| Crystal | Symmetry | System | Theory | Mean outward shift of the defect site's first shell of neighbours [Å] | Largest shift of a host atom [Å] |
|---|---|---|---|---|---|
| tetragonal TiSiC2 | P-4m2 | neutral missing carbon atom (next to 2 Si and 2 Ti), simulation box of 32 atoms | DFT (r2SCAN) | -0.048 | 0.116 |